First-principles data

With r²SCAN+U, we obtain for CaCo(SeO₄)₂ in R-3 a TC of 1.0 K, a molecular-field ordering temperature of 1.6 K, a Curie-Weiss temperature θCW of 1.6 K, a spin wave (SW) bandwidth WSW of 0.40 meV, a quadratic spin-wave dispersion coefficient of 0.89 meV Å² and an exchange stiffness of 0.01 pJ/m.
Calculations on the strontium tungsten fluoride SrWF₆ in R-3 with r²SCAN+U yield a TC of 0.31 K, a molecular-field ordering temperature of 0.41 K, a Curie-Weiss temperature θCW of 0.41 K, a spin wave (SW) bandwidth WSW of 0.17 meV, a quadratic spin-wave dispersion coefficient of 0.48 meV Å² and an exchange stiffness of 0.00 pJ/m.